Calculated properties

DFT-PBEsol run on monoclinic In7N2P3As2 (space group Cm), -1.5% biaxial strain in (010), no Poisson relaxation finished: energy relative to the unstrained structure = 5.996 meV/atom, average in-plane stress (σxx + σyy)/2 (tensile > 0) = -2.817 GPa
DFT (LDA) run on hexagonal scandium(III) nitride (space group P63/mmc), [0001], [1-100] shear strain component = +2.25% finished: energy relative to the unstrained structure = 2.783 meV/atom, shear stress σs = 3.072 GPa
optB86b-vdW+U run on spinel zinc chromite, (001) in-plane biaxial strain of -1.2% (remark: not the ground state; doubtful: it includes the strain energy of another functional's geometry) finished: energy relative to the unstrained structure = 6.018 meV/atom
Tersoff (force field) run on trigonal Ge3Si (space group P3m1), +3.6% uniaxial deformation along [11-20], cell otherwise fixed finished: energy relative to the unstrained structure = 13.76 meV/atom, stress along the uniaxial loading direction (positive for tension) = 5.444 GPa